{"formula": "methyl-functionalized amorphous SiO2 (model of SiOCH) with 2.8 Si-CH3/nm² and 1.4 OH/nm²", "case": "reaction BuSH → SBu* + H* (by S-H scission, opening one of the surface's Si-O bonds; BuSH = butanethiol), at a gas pressure of 10 Pa, in a 1.45 nm² simulation cell", "xc": "transition-state theory on r²SCAN+rVV10", "remark": "this method missed its lab check on sticking probabilities; one patch of a glass that a learned potential made; the product can fall back, so it assumes a further step that takes 1 s; the slab may have a lower form", "log10 of the net rate per site in s⁻¹ at 150 °C, for this reaction in the absence of competing ones": -10.9, "log10 of the net rate per site in s⁻¹ at 250 °C, for this reaction in the absence of competing ones": -11.4, "log10 of the net rate per site in s⁻¹ at 350 °C, for this reaction in the absence of competing ones": -11.8, "log10 of the net rate per site in s⁻¹ at 450 °C, for this reaction in the absence of competing ones": -12.1}